At the r2SCAN level, PdPt3SiGe3 (Pm) (-1% biaxial strain in the (001) plane) shows an electronic density of states near the Fermi level (within about 0.2 eV) of 0.279 states/eV per atom, a ΔE vs. the undeformed cell of 2.543 meV/atom and a half-trace of the in-plane stress tensor (compression negative) of -2.317 GPa.
According to PBE, YPt2InP (P4/nmm) (at 15 GPa) has an electronic density of states near the Fermi level (within about 0.2 eV) of 0.496 states/eV per atom.